Compound, Case, Theory, Vacuum work function [eV]
NiGe, "slab cut parallel to the (010) plane, thickness: approx. 10 Å", PBE, 4.56